{"compound": "WSi2 (tungsten silicide)", "space_group": "I4/mmm", "system": "Ti at the Si position, chemical-potential range limited by precipitation of the pure elements or by vacancies forming spontaneously, without other compounds as competing phases", "method": "PBEsol on r2SCAN geometries", "remark": "not checked against measurements; may not be converged with the cell's size", "solution energy (W-rich, Ti from bulk Ti) [eV]": 0.48, "solution energy (Si-rich, Ti from bulk Ti) [eV]": 1.15}
{"compound": "T-phase (P42/nmc) HfO2 (112) film with 8 layers of metal ions and vacuum on both sides", "system": "orientation referred to a 3.6 Å × 3.6 Å × 5.2 Å cell, in-plane strain εxx = εyy = -1.5%, uncovered faces", "method": "r2SCAN+rVV10", "remark": "not checked against measurements; it may have no barrier to the lower form; only metastable", "mean cation Bader charge in cation layer 1 (counted from the surface, mean of both faces) [e]": 2.60, "mean cation Bader charge in cation layer 2 (counted from the surface, mean of both faces) [e]": 2.63, "mean cation Bader charge in cation layer 3 (counted from the surface, mean of both faces) [e]": 2.68, "mean cation Bader charge in cation layer 4 (counted from the surface, mean of both faces) [e]": 2.66}
{"compound": "amorphous InGaZnO_x (In/Ga/Zn molar ratio 1/1/2)", "system": "O atom (of a hydroxyl; neighbours Ga at 1.87 Å (which has 4 O), Zn at 1.93 Å (4 O); H at 1.012 Å; 1.01 Å from the defect) at interstitial H (charge +1; as a hydroxyl; nearest metals Zn at 2.3 Å, Ga at 2.4 Å, Ga at 2.7 Å, Zn at 2.9 Å and Zn at 3.1 Å), 1 eV broadening applied, energy calibrant: measured ZnO peak", "method": "r2SCAN with a full core hole", "remark": "such values missed their lab check; a learned potential made the glass; includes a lasting rearrangement of the glass", "onset of the O K-edge absorption (where the cross-section reaches 0.25 Mb) [eV]": 533.67, "centroid of the O K-edge absorption (over 528 to 548 eV) [eV]": 539.68, "peak energy of the O K-edge absorption (1st of 3 peaks) [eV]": 535.8, "peak energy of the O K-edge absorption (2nd of 3 peaks) [eV]": 538.6, "peak energy of the O K-edge absorption (3rd of 3 peaks) [eV]": 546.9}
{"compound": "the gas-phase reaction ZnF2 + NH3 → ZnF(NH2) + HF", "method": "transition-state theory on CCSD(T)//PBE0-D3(BJ)", "remark": "not checked against measurements; the saddle lies below the separated products; the reactants first form a complex; the barrier from the reactants' complex may be much higher", "log10 of the rate per molecule in s⁻¹ under 100 Pa of the co-reactant (200 °C)": 4.2, "log10 of the rate per molecule in s⁻¹ under 100 Pa of the co-reactant (300 °C)": 4.8, "log10 of the rate per molecule in s⁻¹ under 100 Pa of the co-reactant (400 °C)": 4.7}
{"compound": "an interstitial O2 molecule in amorphous In-Ga-Zn oxide (In:Ga:Zn = 2:1:3)", "system": "mean over sites beside voids", "method": "DD-PBE0", "remark": "a learned potential made the glass; not checked against measurements, and a related check on crystals missed", "transition level below conduction band (0/-2) [eV]": 1.03, "transition level below conduction band (0/-1) [eV]": 1.11, "transition level below conduction band (-1/-2) [eV]": 0.96}
{"compound": "Co", "space_group": "P6_3/mmc", "system": "(0001) cleavage through a layer of substitutional Li on Co sites, Li areal density 4.78 nm⁻², i.e. 1 per 4 in-plane primitive cells, uncharged cell, interlayer spacing 1.98 Å at the cut", "method": "GGA-PBEsol", "remark": "not checked against measurements", "change in the rigid work of separation per Li atom (from the pure crystal's) [eV]": -0.52, "peak traction (in rigid separation) [GPa]": 32.6, "relative change in the peak traction (from the pure crystal's) [%]": -10.3}
{"compound": "an isolated pair of neutral Ge and Cd atoms", "system": "lowest electronic state found, positive if the Cd end is positive", "method": "scalar-relativistic r2SCAN", "dipole moment (2.4 Å apart) [D]": 2.28}
{"compound": "interstitial O atom in the subsurface layers of the Al/Co-terminated CoAl(110) slab", "system": "O in its lowest-energy position at depths up to 2.15 Å, 1.5 atoms nm⁻²", "method": "rev-vdW-DF2", "remark": "this method missed its lab check on pure metals", "absorption energy (O taken from gaseous H2O minus H2, negative if exothermic) [eV]": 1.18, "energy relative to O on the surface [eV]": 2.01}